Q: What does HSE06 on r²SCAN geometries give for an O atom (bonded to 2 Ga and 1 Zn; 3.94 Å from the defect) at an O vacancy holding one H (charge +1; as H on metal; the missing O was bonded to 2 In, 1 Ga and 1 Zn; nearest metals Ga at 1.8 Å, In at 2.2 Å, In at 2.3 Å, Zn at 2.4 Å and In at 3.6 Å) in melt-quenched amorphous InGaZnO4 (quench rate 270 K/ps) (remark: such values missed their lab check; a learned potential made the glass)?
A: The ¹⁷O QCC (C_Q) is 5.94 MHz.